DFT results

Calculations on the (111) coherent twin boundary in Al1 Sb1 (F4̄3m) (a rotation twin, with 2×10²⁰ free holes per cm³) with HSE06 on r²SCAN geometries (remark: not checked against measurements; the cell has little or no gap) yield a planar fault energy of 11.9 mJ/m². With LAK with a full core hole on r²SCAN geometries, we obtain for an O atom (neighbours Ga at 1.81 Å (which has 4 O), In at 2.01 Å (4 O), Zn at 2.02 Å (4 O); 1.88 Å from the defect) at an O vacancy (charge +2; the missing O was bonded to 2 In, 1 Ga and 1 Zn; nearest metals Ga at 2.1 Å, Zn at 2.4 Å, In at 2.4 Å, In at 2.6 Å and Ga at 3.2 Å) in In-Ga-Zn oxide (amorphous, 2:1:2 metal atomic ratio) (remark: such values missed their lab check; a learned potential made the glass) an oxygen K-edge absorption threshold shift ΔE relative to the same atom in the absence of the defect of 0.14 eV and an O K-edge NEXAFS centroid shift referenced to the same atom without the defect of -0.02 eV. Calculations on cleavage through a sheet of Re on Al sites in the (111) plane of Al (Fm-3m) (3.63 Re per nm² or 1 per 4 primitive cells of the plane, neutral cell, cut between atomic planes 2.30 Å apart) with DFT (r2SCAN) (remark: not checked against measurements) yield a W_sep(with Re) − W_sep(pure) per Re atom for rigid cleavage of 0.89 eV, a peak tensile stress in unrelaxed cleavage of 17.7 GPa and a relative shift of the maximum traction from the pure-crystal value of 30.1 %. Calculations on Ru(CH₂CHCHCH₂)(ads) → Ru(CH₂CHCHCH)(ads) + H(ads) on the Ru(0001) surface with optB88-vdW//rev-vdW-DF2 (remark: this method puts whole depositions too far uphill) yield an energy of reaction with all species adsorbed separately of -0.22 eV. Calculations on the 12 O atoms (those within 4 Å of the defect) at an O vacancy (charge +2; the missing O was bonded to 3 In and 1 Ga; nearest metals In at 2.0 Å, Ga at 2.2 Å, In at 2.4 Å, In at 2.8 Å and Zn at 3.5 Å) in InGaZnO₄ (amorphous, low density, 4.75 g/cm³) with DFT (r2SCAN) (remark: not checked against measurements; a learned potential made the glass; without the cell's charged background, about 0.2 eV higher per unit of positive charge) yield an average defect-induced change in the initial-state O 1s binding energy of the same atoms of -0.02 eV. Calculations on the wet-etch step in which aqueous HF₂⁻ and NH₄⁺ together break the Si-O bond of the SiO₂ model Si(OH)₂F-OSiH₃ (3 further explicit waters, etchant at 1 mol/L, its parts already together, associative path) with PBE0-D3(BJ)/SMD//B3LYP-D4 (remark: this method missed its lab check) yield a Gibbs free energy of the reactant complex relative to the separated reactants at 25 °C of 2.0 kJ/mol, a Gibbs free energy difference ΔG at 25 °C of transition state 1 (Si-F formation accompanied by H transfer) with respect to the sum of the isolated reactants of 34.0 kJ/mol, a ΔG of the adduct intermediate with respect to the separate reactants at 25 °C of 14.1 kJ/mol, a ΔG_TS2 (Si-O breaking + H transfer, T = 25 °C, relative to the free reactants) of 43.9 kJ/mol and a Gibbs free energy change from the separated reactants to the product complex at 25 °C of 2.4 kJ/mol. Calculations on wurtzite AlN containing 37.5 at.% scandium relative to total cations (stress-free, one quasi-random Al30Sc18N48 cell) with DFT (PBEsol) yield a piezoelectrically stiffened longitudinal sound velocity along the c axis of 8.20 km s⁻¹. Calculations on single Ru atom on suspended h-BN monolayer with a tetravacancy centred on one N whose 6 edge atoms are substituted by O with RPBE on r²SCAN+rVV10 geometries (remark: the same calculation in r2SCAN+rVV10 missed its lab check; the top is a crossing of two electronic states) yield a saddle-point energy for passing through, measured from the free-atom limit of 0.87 eV and a transition-state energy for passing through the sheet, relative to an adatom on the pristine sheet of 1.22 eV. With HSE06-D3//r²SCAN+rVV10, we obtain for BiMe3 adsorbed on α-cristobalite SiO2(101) with 4.9 single silanols per nm² (coverage 0.61 per nm², intact) (remark: the same calculation in r2SCAN+rVV10 missed its lab check) an adsorption energy (negative if bound) of -0.56 eV. Calculations on the reaction Ni(tmeda)* → Ni(CH3N(CH2)CH2CH2N(CH3)CH3)* + H* on Ni/Si-terminated NiSi(111) (tmeda: tetramethylethylenediamine) with optB88-vdW//rev-vdW-DF2 (remark: this method puts whole depositions too far uphill) yield an energy of reaction with all species adsorbed separately of -0.36 eV. Calculations on Sc2Ru12P7 (P-6) (r2SCAN structure) with LAK + Boltzmann transport with a constant relaxation time (remark: the same calculation in r2SCAN missed its lab check on Hall coefficients for a constant mean free path; so anisotropic that a polycrystal's value can lie far from the mean) yield a normal Hall coefficient at 295 K (low field along a, negative for n-type conduction) of 0.429 ×10⁻¹⁰ m³/C, a low-field ordinary Hall coeff. (295 K, B ∥ c, n-type negative) of 6.96 ×10⁻¹⁰ m³/C and an ordinary Hall effect (OHE) coefficient averaged over orientations at 295 K (weak field, negative for electrons) of 2.60 ×10⁻¹⁰ m³/C. Calculations on a Ga atom (bonded to 3 N at 1.92 to 1.98 Å; 1.8 Å from the defect's centre; 0.8 Å into the GaN from the interface at the Ga face (0001) of GaN) at an N vacancy (charge 0; spin moment 1 μB; 1.4 Å into the GaN from the interface at the Ga face (0001) of GaN) in a stack of Si₃N₄/GaN structure with polar interfaces with hybrid DFT (HSE06) (remark: one small model of the interface) yield a ground-state intrinsic atomic orbital (IAO) charge on the gallium atom of 0.62 e. With rev-vdW-DF2//r²SCAN+rVV10, we obtain for the ligand transfer F* + SiCl4 → Cl* + SiFCl3, which hands Cl to a top Al atom (originally bonded to 6 F; already with 1 Cl in place of as many F) on α-AlF₃(011̄2) at its sixfold-coordinated site (1.92 nm² cell) (remark: not checked against measurements) a binding energy of the reactant on the surface before reaction (negative if bound) of -0.48 eV, an energy of the adsorbed product state with respect to the separated reactants of 0.45 eV and a net reaction energy including product desorption, relative to the separated reactants, for the lowest-energy surface form found of 0.39 eV. With transition-state theory on HSE06-D3(BJ)//r²SCAN+rVV10, we obtain for HfCl4 adsorbed on w-CoO(0001) with a bridging OH density of 5.7 × 10¹⁴ cm⁻² (Co native oxide model) (1.40 nm² cell, gas at 10 Pa) (remark: not checked against measurements; includes a rearrangement of the surface) a log10 of the equilibrium fractional coverage by the intact molecule at 250 °C, ignoring reactions of 0.0. Calculations on an O atom (bonded to 2 In and 2 Zn at 1.99 to 2.17 Å) in In-Ga-Zn oxide (amorphous, 5:1:3 metal atomic ratio) (defect-free, quenched sample 1) with r²SCAN with semicore states (remark: such values missed their lab check; a learned potential made the glass) yield a ¹⁷O C_Q of -4.07 MHz. Calculations on an O atom (bonded to O of the surface; accepting 2 H bonds from O) of adsorbed atomic O on 4H-SiC(0001), with one OH on each top Si atom (coverage 1.02 per nm²) with r²SCAN ΔSCF on r²SCAN+rVV10 geometries (remark: not checked against measurements; an idealized termination; at best metastable, as a reacted form is lower; less sure, as electrons probably drifted into a level that the hole pulls down) yield an O 1s CLS relative to O coordinated to 2 H in an isolated H₂O molecule of -3.63 eV and a core-hole screening part of the O 1s CLS relative to O coordinated to 2 H in an isolated H₂O molecule of -3.87 eV. With rev-vdW-DF2 on r²SCAN+rVV10 geometries, we obtain for the reaction Si-H + HF → Si-F + H2 of one molecule with one Si-H bond in amorphous hydrogenated silicon with 10 at.% hydrogen content (simulated as H₁₂Si₁₀₈) (at one 1.5 Å bond picked for a low product, with the attacked Si bonded to 1 H and 3 Si, and the leaving H to 1 Si) (remark: barely checked against measurements; a learned potential made the glass; some cells of the glass have a lower form; probably about 0.2 eV too low, to judge by coupled cluster on molecules) an E(TS) − E(free molecule) − E(empty glass) of 0.98 eV. With TASK on r²SCAN+rVV10 geometries, we obtain for the Mo(110)/wz-Al₀.₆₇Sc₀.₃₃N(0001)/Mo(110) heterostructure under short-circuit conditions (8 cation planes thick, ordered alloy with zigzag chains of the rarer cation, bcc Mo strained to fit the film, abrupt single-domain model, with 1 N added for each outermost cation at its top interface, polarized toward the top interface) (remark: not checked against measurements) a change in electron barrier height at the top interface relative to the stoichiometric interface of 0.72 eV. With LAK on r²SCAN geometries, we obtain for an O atom (bonded to 1 In and 2 Ga; 3.71 Å from the defect) at an O vacancy (charge 0; the missing O was bonded to 1 In and 3 Ga; nearest metals Ga at 1.3 Å, In at 2.2 Å, Ga at 2.4 Å, Ga at 3.0 Å and In at 3.5 Å) in amorphous oxide of In and Ga in the atomic ratio 1:5 (remark: such values missed their lab check; a learned potential made the glass) a ¹⁷O C_Q of 5.68 MHz. With DFT-LDA, we obtain for ZrO₂ (polar orthorhombic, No. 29) doped with Nb on 6.25% of cation sites and N on 3.12% of anion sites (stress-free, one quasi-random Zr30Nb2O62N2 cell, single domain, axis 1 the long one and 3 along the polarization as counted from fluorite) (remark: not checked against measurements) a piezoelectric strain coefficient d33 of -3.0 pm/V, a piezoelectric strain coefficient d31 of -1.4 pm/V, a piezoelectric strain coefficient d32 of -3.1 pm/V, a piezoelectric strain coefficient d15 of -2.8 pm/V, a piezoelectric strain coefficient d24 of 9.9 pm/V and a d33,f (clamped film, along c) of -4.55 pm/V. Calculations on CH₃CH₂CH(ads) → CH₃CH₂C(ads) + H(ads) on the Rh(111) surface with optB88-vdW//rev-vdW-DF2 (remark: not checked against measurements) yield an energy of reaction with all species adsorbed separately of -0.74 eV. Calculations on the gas-phase bond fission of GaCl(OH) yielding Ga(OH) + Cl with r²SCAN-D4//ωB97X-D3(BJ) (remark: not checked against measurements) yield a bond cleavage energy at 0 K of 2.36 eV. Calculations on Mn in the symmetric tilt Σ3(112)/[11̄0] GB of fcc Cu (one solute atom per 0.63 nm²) with DFT (r2SCAN) (remark: not checked against measurements) yield an E_seg^FS (substitutional site in bulk Cu → most stable site on either fracture surface, negative = bound) of -0.13 eV. Calculations on dissociation of H from adsorbed BH₂OC(CF₃)(CHC(CF₃)(O)), leaving BHOC(CF₃)(CHC(CF₃)(O))* with H* also adsorbed, at Ir(211) with r²SCAN+rVV10//rev-vdW-DF2 (remark: not checked against measurements; a bond is so stretched that an adsorbate may be little more than its pieces) yield an energy of reaction with all species adsorbed separately of -0.88 eV. With ωB97X-D3(BJ), we obtain for gaseous ScCl3(C2H4) (name: trichloro(ethylene)scandium) a distance from central Sc to ligand Cl of 2.284 angstrom, a distance from central Sc to ligand C of 2.682 angstrom, a smallest C2H4-Sc-Cl angle of 96 degrees, a largest C2H4-Sc-Cl angle of 100 degrees and a Cl–Sc–Cl angle of 118 degrees. With HSE06 on r²SCAN geometries, we obtain for an O atom (bonded to 1 In, 1 Ga and 1 Zn; 3.01 Å from the defect) at interstitial H (charge +1; as a hydroxyl; nearest metals Zn at 2.5 Å, Zn at 2.5 Å, In at 2.5 Å, Ga at 2.8 Å and Ga at 2.8 Å) in In-Ga-Zn oxide (amorphous, 4:2:3 metal atomic ratio) (remark: such values missed their lab check; a learned potential made the glass) a ¹⁷O C_Q of 3.27 MHz. With CCSD(T)//ωB97X-D3(BJ), we obtain for electron-impact dissociative attachment of GaCl₂(NH₂) gas forming GaCl(NH₂) and Cl⁻ (remark: not checked against measurements) a thermochemical reaction threshold ΔE(0 K) of 0.85 eV. With DD-PBE0, we obtain for O_i defect in amorphous In-Ga-Zn oxide, cation ratio In:Ga:Zn = 2:3:1 (at a site where it rests at charge 0 as a peroxide ion, with O bonded to Ga at 1.97 Å, In at 2.33 Å, In at 2.58 Å, and O bonded to In at 2.29 Å, In at 2.43 Å) (remark: a learned potential made the glass; not checked against measurements, and a related check on crystals missed; a single hole may be bound too weakly; one site in one model) a correlation energy U including structural relaxation of -0.44 eV. Calculations on the gas-phase reaction Sn(OMe)4 → SnH(OMe)3 + HCHO with ωB97M(2)//PBE0-D3(BJ) (remark: not checked against measurements) yield a ΔH‡ (298 K), one step of 210.7 kJ/mol. Calculations on ZrB2 (P6/mmm) (AlB2-type structure, in shear on (11-20) along [0001], other stresses relaxed) with DFT (r2SCAN) yield a strain energy at 21% shear strain of 328.7 meV atom⁻¹. With DFT (r2SCAN), we obtain for Gd-doped layered hexagonal Ga₀.₇₅Sc₀.₂₅N (4.17% of cation sites, layers held flat) (stress-free, one quasi-random Ga34Sc12Gd2N48 cell) (remark: not checked against measurements) an energy referenced to the wurtzite polymorph of 260.0 meV per formula unit. Calculations on gaseous MoI4 (name: molybdenum tetraiodide) with ωB97M-V//ωB97X-D3(BJ) (remark: not checked against measurements; unsure, as CCSD(T) disagrees) yield a vertical ionization energy of 8.19 eV and an IE_ad of 8.21 eV.